Simulation summary

formula & symmetry & system & theory & result \\
\hline
CdZn₃S₂Se₂ & P3m1 & lattice parameters set to MgZn₃S₂Se₂ values & r2SCAN meta-GGA & softest optical mode frequency at q = 0 (negative if unstable) 32.56 cm-1 \\
Pb2HfSnO6 & I4mm & on the lattice of Pb2HfTiO6 & DFT (PBEsol) & softest optical mode frequency at q = 0 (negative if unstable) -136.5 cm-1; mean electronic dielectric constant ε_∞ 6.056; orientationally averaged refractive index in the long-wavelength limit 2.461; birefringence (n_e − n_o) -0.064 \\
SnSi₂C₃ & P3m1 & - & PET-OMAD-S+D3(BJ) (machine-learned potential) & softest optical mode frequency at q = 0 (negative if unstable) 128.9 cm-1 \\
LiGaS2 & R-3m & - & DFT (PBE) & softest optical mode frequency at q = 0 (negative if unstable) 131.8 cm-1 \\
layered LiCoO₂ & R3̄m & under uniaxial strain of +1% in the [0001] direction & DFT (PBE) & softest optical mode frequency at q = 0 (negative if unstable) 214.2 cm-1 \\
ScYAlInO₆ & R3 & - & SevenNet-0 (machine-learned potential) & softest optical mode frequency at q = 0 (negative if unstable) 118.9 cm-1 \\
Al₃PAs₂ & Imm2 & lattice parameters set to Ga₃PAs₂ values & GFN1-xTB (tight binding) & softest optical mode frequency at q = 0 (negative if unstable) 78.56 cm-1 \\
Li₃Cd & Fm3̄m & - & DFT (PBEsol) & softest optical mode frequency at q = 0 (negative if unstable) 180.7 cm-1 \\
β-Sn & I41/amd & +1% biaxial strain in the (001) plane & GFN1-xTB (tight binding) & softest optical mode frequency at q = 0 (negative if unstable) -53.76 cm-1 \\
ZnSnO₃ & R32 & - & r2SCAN meta-GGA & softest optical mode frequency at q = 0 (negative if unstable) 96.03 cm-1 \\
GeSSe & P3m1 & - & PBE+D3(BJ) & softest optical mode frequency at q = 0 (negative if unstable) 22.61 cm-1 \\
YAu₂ & I4/mmm & lattice parameters set to ScAu₂ values & DFT (PBEsol) & softest optical mode frequency at q = 0 (negative if unstable) 116.0 cm-1 \\
Sr₂ScTaO₆ & C2/m & - & SevenNet-0+D3(BJ) (machine-learned potential) & softest optical mode frequency at q = 0 (negative if unstable) 52.74 cm-1 \\
GaS & R3̄m & +1.2% isotropic strain within the (0001) plane & SevenNet-0+D3(BJ) (machine-learned potential) & softest optical mode frequency at q = 0 (negative if unstable) 49.14 cm-1 \\
BaSrF₄ & P4/mmm & -1% isotropic strain within the (100) plane & DFT (PBE) & softest optical mode frequency at q = 0 (negative if unstable) 102.4 cm-1; mean electronic dielectric constant ε_∞ 2.291; orientationally averaged refractive index in the long-wavelength limit 1.514 \\
L10 FePd & P4/mmm & - & SevenNet-l3i5 (machine-learned potential) & softest optical mode frequency at q = 0 (negative if unstable) 127.9 cm-1 \\
In₇GaNSb₇ & Cm & - & PET-OMat-S (machine-learned potential) & softest optical mode frequency at q = 0 (negative if unstable) 22.12 cm-1 \\
Cu₂BiSbO₄ & P2₁/m & - & SevenNet-0+D3(BJ) (machine-learned potential) & softest optical mode frequency at q = 0 (negative if unstable) -33.72 cm-1 \\
TaNbN₂ & Imm2 & - & PET-MAD-S 1.6+D3(BJ) (machine-learned potential) & softest optical mode frequency at q = 0 (negative if unstable) 189.2 cm-1 \\
B₃AlIn₂N₆ & P31m & - & PET-OMat-S (machine-learned potential) & softest optical mode frequency at q = 0 (negative if unstable) -150.3 cm-1 \\
InGa3Se4 & P3m1 & on the lattice of InGa3S4 & PBE+D3(BJ) & softest optical mode frequency at q = 0 (negative if unstable) 28.64 cm-1 \\
Cd₅Hg₂SeTe₆ & Imm2 & - & Stillinger-Weber (force field) & softest optical mode frequency at q = 0 (negative if unstable) 29.87 cm-1 \\
rocksalt TiN & - & +2.25% isotropic strain within the (001) plane & DFT (PBE) & softest optical mode frequency at q = 0 (negative if unstable) 438.5 cm-1 \\
FeSi-type OsSi & P213 & - & PET-MAD-S 1.6+D3(BJ) (machine-learned potential) & softest optical mode frequency at q = 0 (negative if unstable) 111.1 cm-1 \\
HfWO₅ & I4mm & - & DFT (PBE) & softest optical mode frequency at q = 0 (negative if unstable) -165.1 cm-1 \\
GeBiInTe₄ & P2 & - & PET-OMAD-S (machine-learned potential) & softest optical mode frequency at q = 0 (negative if unstable) 31.02 cm-1 \\
TiNbSi₂ & Immm & under uniaxial strain of -3.6% in the [010] direction & DFT (PBEsol) & softest optical mode frequency at q = 0 (negative if unstable) 96.85 cm-1 \\
Sn₂SeTe & R3̄m & under an applied pressure of 3 GPa & DFT (PBE) & softest optical mode frequency at q = 0 (negative if unstable) 32.89 cm-1 \\
WMoSe₃Te & P3m1 & -2.25% strain along the [11̄00] axis, no transverse cell relaxation & PET-OMat-S+D3(BJ) (machine-learned potential) & softest optical mode frequency at q = 0 (negative if unstable) 24.27 cm-1 \\
NbAl₅ & P6₃22 & under uniaxial strain of +1.6% in the [0001] direction & r2SCAN meta-GGA & softest optical mode frequency at q = 0 (negative if unstable) 119.6 cm-1 \\
Cu₂NiO₃ & P4₂/mmc & - & DFT (PBE) & softest optical mode frequency at q = 0 (negative if unstable) 28.49 cm-1 \\
MoSSe & - & atomically thin sheet & PET-OMAD-S (machine-learned potential) & softest optical mode frequency at q = 0 (negative if unstable) 172.2 cm-1 \\